{"compound": "Ta3Ru4Cu", "space_group": "Pmmm, orthorhombic", "method": "HISS+SOC", "volume [Å3/atom]": 14.9}
{"compound": "ordered Sn0.4Ge0.6S0.4Se0.6", "space_group": "R3m, rhombohedral", "system": "at 0.5 gigapascals", "method": "r²SCAN", "volumetric change [%]": -2.121}
{"compound": "LaIr3B2", "space_group": "P6/mmm", "method": "PET-OMat-S (machine-learned potential)", "heat of formation [eV atom⁻¹]": -0.65}
{"compound": "YCo4Ga", "space_group": "F-43m", "system": "-2% uniaxial strain along [001]", "method": "rMS-RPBEl", "volume [Å3/atom]": 13.7}
{"compound": "ZrNbAl3Ga", "space_group": "R3m, rhombohedral", "method": "r²SCAN", "ρ [g/cm³]": 5.642, "mean nearest-neighbor separation [Å]": 2.727, "unit-cell parameter a [Å]": 5.206, "lattice constant c [Å]": 12.59, "mean interatomic distance between aluminum and its 6 nearest neighbouring atoms [Å]": 2.596, "mean interatomic distance between gallium and its 6 nearest neighbouring atoms [Å]": 2.582}
{"compound": "Co2AlSi", "space_group": "Fm-3m, cubic", "method": "GGA-PBEsol", "heat of formation [eV atom⁻¹]": -0.63}
{"compound": "In3AlSbP3", "space_group": "Pmm2", "system": "on the lattice of In3AlAsP3", "method": "r²SCAN", "softest optical mode frequency at q = 0 (negative if unstable) [cm^-1]": 60.19}
{"compound": "C15 YbCo2", "system": "(001) plane strained biaxially by +2%", "method": "SevenNet-0 (machine-learned potential)", "E_strained − E_unstrained [meV/atom]": 0.693, "half-trace of the in-plane stress tensor (compression negative) [GPa]": 0.583}
{"compound": "Cu5Ni", "space_group": "P4/mmm", "method": "GGA-PBEsol", "softest optical mode frequency at q = 0 (negative if unstable) [cm^-1]": 95.62}
{"compound": "tungsten trifluoride", "space_group": "C2/m, monoclinic", "system": "(001) plane strained biaxially by +2.4%", "method": "rVV10", "volume [Å3/atom]": 12.6}
{"compound": "chalcopyrite zinc silicon phosphide", "space_group": "I-42d, tetragonal", "method": "GGA-PBEsol", "heat of formation [eV atom⁻¹]": -0.31, "expt.": "formation enthalpy = -0.321 eV/atom"}
{"compound": "VCuAl", "space_group": "I4mm, tetragonal", "system": "lattice fixed to that of TaCuAl", "method": "r²SCAN", "remark": "doubtful", "electron-phonon resistivity at 300 K [micro-ohm cm]": 70.8}
{"compound": "RuIr3", "space_group": "P4/mmm, tetragonal", "system": "lattice fixed to that of FeIr3", "method": "LDA (VWN)", "N(E) within ~0.4 eV of EF [states/eV per atom]": 0.862}
{"compound": "Sr5AsP7", "space_group": "Cm, monoclinic", "method": "GGA-PBEsol", "softest optical mode frequency at q = 0 (negative if unstable) [cm^-1]": 57.86}
{"compound": "Mg2Y", "space_group": "Fd-3m, cubic", "method": "r²SCAN", "remark": "doubtful", "N(E) within ~0.2 eV of EF [states/eV per atom]": 0.898}
{"compound": "Al3P2Sb", "space_group": "P3m1, trigonal", "system": "-1.6% uniaxial deformation along [11-20]", "method": "PET-OMAD-S+D3(BJ) (machine-learned potential)", "volume [Å3/atom]": 22.2}